crystal	space group	case	method	remark	result
monoclinic ordered Hf0.5Ti0.5I4	P2, monoclinic	-1% uniaxial strain along [010]	PBE+D3(BJ)	-	E_strain 0.274 meV per atom; uniaxial stress (+ tensile, − compressive) -0.194 GPa
orthorhombic MnFeCoNi	Pmm2, orthorhombic	+0.8% biaxial strain in the (001) plane	PET-OMat-S (machine-learned potential)	-	E_strain 1.340 meV per atom; mean in-plane normal stress in the tension-positive convention 2.555 GPa
BiSb3Se2Te4	Cm	+1.6% biaxial strain in the (001) plane, other dimensions held	MACE-MPA-0 (machine-learned potential)	-	E_strain 2.019 meV per atom; mean in-plane normal stress in the tension-positive convention 0.571 GPa
trigonal Cd4Zn2SSe5	P3m1, trigonal	-1.5% biaxial strain in the (0001) plane	Stillinger-Weber (force field)	-	E_strain 4.701 meV per atom; mean in-plane normal stress in the tension-positive convention -2.003 GPa
tetragonal SrAg2Si2	I4/mmm, tetragonal	+2% biaxial strain in the (001) plane	DFT-PBEsol	doubtful	E_strain 5.486 meV per atom
1T-HfSe2	P-3m1	-1.5% uniaxial strain along [11-20], other dimensions held	PBE+D3(BJ)	-	E_strain 2.525 meV per atom; uniaxial stress (+ tensile, − compressive) -1.908 GPa
triclinic Ca2MgH4P2O10	P-1, triclinic	+1% biaxial strain in the (001) plane	DFT-PBEsol	-	E_strain 0.873 meV per atom; mean in-plane normal stress in the tension-positive convention 1.794 GPa
trigonal ordered WS1.5Se0.5	P3m1, trigonal	+1% biaxial strain in the (0001) plane, other dimensions held	PBE+D3(BJ)	-	E_strain 3.167 meV per atom; mean in-plane normal stress in the tension-positive convention 2.763 GPa
AlGa3P4	P-43m	+2.4% biaxial strain in the (001) plane	GFN1-xTB (tight binding)	-	E_strain 7.920 meV per atom; mean in-plane normal stress in the tension-positive convention 2.325 GPa
GaAlN2	R3m	+6.75% shear strain between [11-20] and [1-100]	PBEsol+D3(BJ)	-	E_strain 20.23 meV per atom; σ_shear 8.863 GPa
rhombohedral ordered Ga0.5In0.5N	R-3m, rhombohedral	-3.6% biaxial strain in the (0001) plane	GFN1-xTB (tight binding)	-	E_strain 22.57 meV per atom; mean in-plane normal stress in the tension-positive convention -8.464 GPa
Ba2CuTlO5	P4/mmm	+3% biaxial strain in the (001) plane	MACE-MPA-0 (machine-learned potential)	-	E_strain 12.50 meV per atom; mean in-plane normal stress in the tension-positive convention 3.880 GPa
orthorhombic ordered In0.875Al0.125As	Pmm2, orthorhombic	+3% biaxial strain in the (001) plane	WC	-	E_strain 10.58 meV per atom; mean in-plane normal stress in the tension-positive convention 2.001 GPa
FeNiP2Br2	Pm	-2.4% biaxial strain in the (001) plane	PET-OMat-S (machine-learned potential)	doubtful: it relaxed to a cell whose proportions differ from the given one's by over 8%	E_strain 5.879 meV per atom; mean in-plane normal stress in the tension-positive convention -2.252 GPa
rock-salt MgTe	-	+2% uniaxial strain along [111]	PBE+D3(BJ)	-	E_strain 2.485 meV per atom; uniaxial stress (+ tensile, − compressive) 1.589 GPa
trigonal Ru2RhPt	P3m1, trigonal	-1.2% uniaxial strain along [1-100]	DFT-PBEsol	-	E_strain 2.655 meV per atom; uniaxial stress (+ tensile, − compressive) -5.317 GPa
monoclinic Y2GeSiO7	Pm, monoclinic	-2% biaxial strain in the (001) plane	MACE-MPA-0 (machine-learned potential)	-	E_strain 6.977 meV per atom; mean in-plane normal stress in the tension-positive convention -4.117 GPa
HfTiO4	Pmn21	-2.4% biaxial strain in the (010) plane	MACE-MPA-0 (machine-learned potential)	-	E_strain 11.86 meV per atom; mean in-plane normal stress in the tension-positive convention -4.155 GPa
Co3Ag	Imm2	+4.5% shear strain between [001] and [010]	MACE-MPA-0 (machine-learned potential)	-	E_strain 1.154 meV per atom; σ_shear 0.750 GPa
tetragonal ordered Sn0.75Si0.25	P-4m2, tetragonal	-4.5% biaxial strain in the (100) plane	PBE+SOC	-	E_strain 38.18 meV per atom; mean in-plane normal stress in the tension-positive convention -4.224 GPa
orthorhombic Ti2NbCo8Cu	Pmm2, orthorhombic	+2% biaxial strain in the (001) plane, other dimensions held	MACE-MPA-0 (machine-learned potential)	-	E_strain 12.53 meV per atom; mean in-plane normal stress in the tension-positive convention 7.675 GPa
monoclinic SnPtS4	C2/m, monoclinic	-1.5% uniaxial strain along [001]	PBE+D3(BJ)	-	E_strain 1.996 meV per atom; uniaxial stress (+ tensile, − compressive) -2.007 GPa
Zn2InAlO5	P63/mmc	+1% biaxial strain in the (0001) plane	DFT (LDA)	-	E_strain 1.769 meV per atom; mean in-plane normal stress in the tension-positive convention 2.858 GPa
monoclinic Zn2SnGeO6	C2/m, monoclinic	-2% uniaxial strain along [001]	PET-MAD-S 1.6 (machine-learned potential)	-	E_strain 3.848 meV per atom; uniaxial stress (+ tensile, − compressive) -5.520 GPa